First-principles data

[PET-OMat-S (machine-learned potential)] rhombohedral MnO (R-3m), -2% uniaxial strain along [11-20] (remark: doubtful): energy relative to the unstrained cell = 2.482 meV/atom, uniaxial stress, positive in tension = -3.509 GPa